Computed values

When TlCuF5 [C2/c, monoclinic] is calculated with r²SCAN+U, the atomic volume is 14.4 A^3/atom.

We ran r2SCAN on FeCo6Pt [C2/m, monoclinic] and found that its atomic volume is 11.6 A^3/atom.

We ran r2SCAN on Sc4MgPtCu2 [R-3m, rhombohedral] and found that its atomic volume is 18.5 A^3/atom.

When Zr2Rh4Pt2B [I4/mmm, tetragonal] is calculated with r2SCAN, the atomic volume is 14.7 A^3/atom.

When Fr2Pu2O7 [C2/m, monoclinic] is calculated with r2SCAN, the atomic volume is 19.9 A^3/atom.

When TlCu2O2(SeO4)2 [C2/m, monoclinic] is calculated with r2SCAN, the atomic volume is 14.9 A^3/atom.

We ran r2SCAN on Ba2Ni2Ga3 [C2/m, monoclinic] and found that its atomic volume is 21.7 A^3/atom.

When TiTa2Nb [P4/mmm, tetragonal] is calculated with r2SCAN, the atomic volume is 17.8 A^3/atom.

When V8Fe [I4/mmm, tetragonal] is calculated with r2SCAN, the atomic volume is 12.9 A^3/atom.

When Sc3Ni4Sn2Si2 [Immm, orthorhombic] is calculated with r2SCAN, the atomic volume is 15.9 A^3/atom.

We ran r2SCAN on YPd14Bi [P4/mmm, tetragonal] and found that its atomic volume is 16.0 A^3/atom.

When Li2Mg2RuPdSn2 [P-4m2, tetragonal] is calculated with r2SCAN, the atomic volume is 16.5 A^3/atom.